Simulation summary

Pca2₁ Hf0.5Zr0.5O2 with 6.25% Ce on the cation sites, (111) epitaxial film, +2% biaxial strain, alloy modeled by one Hf15Zr15Ce2O64 SQS, polarization reversal of 32 formula units along the lowest path found without constraints
functional: HSE06 on r2SCAN+rVV10 geometries
remark: the saddle is unconfirmed
computed energy band gap (at the transition state): 4.0 eV